First-principles data

Within LDA, ordered CdS0.5Se0.5 [P4/mmm] is found to have a lowest optical phonon at the zone centre (negative if imaginary) of 42.29 cm⁻¹.

Within PW91, InN6Sc5 [C2/m] (+0.5% biaxial strain in the (100) plane) is found to have a computed band gap of 0.54 eV.

Within PBE, Nd2Fe3Si2 [P21/c] is found to have a lattice constant a of 7.259 Å, a lattice constant b of 5.713 Å, a lattice constant c of 12.58 Å and a β of the conventional cell of 91.00 °.

Within PET-OMat-S (machine-learned potential), Li2RhGa [F-43m] (-3% biaxial strain in the (001) plane) is found to have an energy relative to the unstrained cell of 5.359 meV/atom and a mean in-plane stress, positive in tension of -1.990 GPa.